First-principles data

bismuth(III) selenide, sheet
functional: DFT-PBEsol
E_vac − E_VBM: 5.92 eV

AgInI2, sheet
functional: PBE+D3(BJ)
E_vac − E_VBM: 5.57 eV

Sn3PbO4, sheet, uniaxial strain εyy = -0.8%, y in-plane and ⊥ shortest lattice vector
functional: rSCAN
remark: doubtful
E_vac − E_VBM: 5.80 eV

NbOBrI, sheet, biaxial strain ε∥ = +3%
functional: DFT-PBE
E_vac − E_VBM: 5.25 eV

ZrSnS2Se2, sheet, -1% uniaxial strain along the shortest lattice vector
functional: HSE03
remark: doubtful
E_vac − E_VBM: 6.27 eV

ordered W0.5Mo0.5O3, sheet, biaxial strain ε∥ = -0.75%
functional: DFT-PBEsol
remark: doubtful
E_vac − E_VBM: 8.19 eV

GeBi2S2Te2, sheet
functional: DFT (LDA)
E_vac − E_VBM: 5.32 eV

ordered GaSe0.25S0.75, sheet, in-plane uniaxial ε = +1.6%, ⊥ shortest lattice translation, other dimensions kept constant
functional: DFT-PBEsol
remark: doubtful
E_vac − E_VBM: 6.11 eV